DFT results

r²SCAN+rVV10 gives the reaction OH(surface) + HBr(g) → Br(surface) + H2O(g) on hydroxylated wurtzite ZnO(0001) with 5.6 bridging OH per nm², in which 3.7 OH per nm² have been swapped for Br (1.08 nm² supercell) (remark: not checked against measurements; the polar slab has an unscreened field) an avg. reaction energy, zero to current coverage of -1.29 eV and a ΔEr averaged over the coverage interval starting at 1.9 nm⁻² and ending at this coverage of -1.20 eV.

LAK on r²SCAN geometries gives the 3C polytype of SiC (F-43m) with bismuth substituting for 6.25% of the silicon at a dopant density of 3.0×10²¹ cm⁻³ (periodic charge-neutral doping, pristine r2SCAN lattice constants, SOC not included) (remark: not checked against measurements) a rigid-band EF − E_CBM of the pure host at equal electron concentration of 0.940 eV and a g(EF) of the undoped host in the rigid-band model at equal electron concentration of 5.6e+21 per eV per cm³.

transition-state theory on rev-vdW-DF2//r²SCAN+rVV10 gives the reaction [C6H5N]H* + Hf(NMe2)4 → [C6H5N]Hf(NMe2)3* + HNMe2 (Hf(NMe2)4 = tetrakis(dimethylamido)hafnium) at a full inhibitor layer of aniline (bound by aniline + OH* → C6H6N* + H2O; 3.9 per nm²) on a-Ta2O5 slab with 4.7 surface OH per nm² (at a gas pressure of 10 Pa, in a 1.27 nm² simulation cell) (remark: not checked against measurements; from a constrained structure, not a true saddle; one patch of a glass that a learned potential made; the slab has a lower form; with estimated vibrations) a log₁₀ of the net reaction rate per surface site (s⁻¹) at 150 °C, side reactions ignored of -21.4, a log₁₀ of the net reaction rate per surface site (s⁻¹) at 250 °C, side reactions ignored of -18.6 and a log₁₀ of the net reaction rate per surface site (s⁻¹) at 350 °C, side reactions ignored of -16.7.

HSE06 on r²SCAN+rVV10 geometries predicts that t-phase Hf0.5Zr0.5O2 (space group P42/nmc) with 6.25 cation% Ga and 6.25 cation% Ta (zero pressure, one Hf14Zr14Ga2Ta2O64 SQS) (remark: the same calculation in r2SCAN+rVV10 missed its lab check) has an energy relative to the polar orthorhombic Pca2_1 phase of 16.7 meV per formula unit.

RPBE on rescaled PBEsol geometries gives the (3 -1 1) facet of ruthenium monoaluminide (Pm-3m) (unreconstructed, vicinal to Al-ended (100), lowest-energy edge termination in PBEsol at midway chemical potentials, whose least coordinated atom is Al with 6 neighbours, stoichiometric) (remark: not checked against measurements) an E_surf (chemical potentials midway between the pure elements' limits) of 1.67 J m⁻².

RPBE//r²SCAN+rVV10 predicts that the reaction N(g) → N(surface) on initially bare NiAl(110), after adsorbing 17.3 N per nm² (0.92 nm² cell) (remark: r2SCAN+rVV10 missed its lab check; a rebuilt layer, which a real surface needn't reach) has an avg. reaction energy, zero to current coverage of -4.99 eV.

LDA on r²SCAN+rVV10 geometries predicts that a shorted capacitor of polar (Pca21) Hf0.5Zr0.5O2 (001) between W(110) electrodes (8 cation planes thick, ordered alloy, bcc W strained to fit the film, abrupt single-domain model, polarization counted from cubic fluorite, with Nb in place of all the outermost cations and 1/2 O added for each outermost cation at its top interface, polarized away from the top interface) (remark: not checked against measurements) has an out-of-plane internal field E_int in the film (positive if parallel to the polarization) of 0.7 MV/cm.

dielectric-dependent range-separated hybrid r²SCAN predicts that Sn-site Zn in free-standing 1T-SnSe2 single layer (remark: a charge is only barely stable) has a highest stable charge state of 2 e and a most negative thermodynamically stable charge of -2 e.

harmonic transition-state theory on RPBE//rev-vdW-DF2 predicts that the dissociation of adsorbed CH3NHC into adsorbed CH3NC and H on the Al/Co-terminated CoAl(110) surface has a lg(k_fwd/s⁻¹) at 200 °C of -1.3, a lg(k_fwd/s⁻¹) at 300 °C of 1.2, a lg(k_fwd/s⁻¹) at 400 °C of 2.9 and a log10 of the reverse rate constant in s⁻¹ at 300 °C, per site at unit coverages of -0.2.

a collision-limit estimate on PBE0-D3(BJ) predicts that the gas-phase reaction AlMe3(SMe2) → AlMe3 + Me2S (remark: not checked against measurements) has a log10 k∞ (s⁻¹), upper bound, 200 °C of 9.5, a log10 k∞ (s⁻¹), upper bound, 300 °C of 10.9 and a log10 k∞ (s⁻¹), upper bound, 400 °C of 11.8.

hybrid DFT (HSE06) gives N on O's site in amorphous In-Ga-Zn oxide (In:Ga:Zn = 2:1:2) (at an O site originally bonded to Ga at 1.78 Å, Ga at 1.91 Å, In at 2.15 Å) (remark: a learned potential made the glass; not checked against measurements, and a related check on crystals missed; one site in one model) a ΔE for filling V_O with ½N2 (q = 0 → -1, EF = E_CBM, negative if favorable) of 1.32 eV and a ΔE for filling V_O with ½N2 (q = +2 → -1, EF = E_CBM, negative if favorable) of 1.71 eV.

rev-vdW-DF2//r²SCAN+rVV10 predicts that the reaction WCl5 → WCl4* + Cl* at a full inhibitor layer of acetic acid (bound by AcOH → C2H3O2* + ½ H2; 7.4 per nm²), less one molecule per cell, on bare tungsten(110) (surface cell area 1.48 nm²) (remark: not checked against measurements; the inhibitors move aside, over an unknown barrier) has a saddle-point energy relative to the isolated reactants of 0.82 eV and a ΔE_rxn (separated reactants → adsorbed products) of -0.18 eV.

r²SCAN+rVV10 gives the reaction Br* + H* → HBr(g) (recombinative desorption) at an atom of a step's edge and a top atom bonded to it (Si-Br and C-H) on stepped 4H-SiC(000-1) surface with bilayer steps, H-terminated except at the reaction site (2.62 nm² supercell) (remark: the saddle may be that of another motion) a Bader charge of the reacting C atom at the transition state of -2.79 e, a Bader charge of the reacting Si atom at the transition state of 2.73 e, a Bader charge of the reacting H atom at the transition state of 0.15 e and a Bader charge of the reacting Br atom at the transition state of -0.11 e.

hybrid DFT (HSE06) gives the complex formed by an oxygen interstitial and carbon replacing silicon in low quartz (silicon(IV) oxide) (charge +1, spin 1/2, about C1 symmetry, nucleus: Si with 4 O at 1.61 to 1.62 Å, 3.75 Å from the atom with the most spin) (remark: the isotropic part lacks core polarization) a smallest-magnitude principal value of the ²⁹Si hyperfine tensor of -0.18 MHz, a ²⁹Si principal hyperfine coupling constant (intermediate in magnitude) of -0.23 MHz and a ²⁹Si principal hyperfine coupling constant of largest magnitude of -1.07 MHz.

PBE0-D3(BJ) gives the gas-phase reaction MnCp(CO)2(CNMe) → MnCp(CO)(CNMe) + CO (CNMe: methyl isocyanide) (remark: this method missed its lab check) a bond dissociation enthalpy at 298 K of 190.1 kJ/mol and an entropy of reaction at 298 K and 1 bar of 187 J/(mol K).

r²SCAN+rVV10//rev-vdW-DF2 predicts that the reaction Ni(dmap)2* → Ni(CH3N(CH3)CHCH(CH3)O)(dmap)* + H* on Si-terminated NiSi2(111) (dmap: 1-dimethylamino-2-propoxide) (remark: the same calculation in rev-vdW-DF2 missed its lab check) has an activation energy from the adsorbed reactant of 2.17 eV and a transition-state energy referenced to the vapor-phase reactant of 0.45 eV.